DFT results

formula; space group; theory; calculated band gap [eV]
Cd2Pb2S3Se; Pmm2, orthorhombic; TASK; 2.19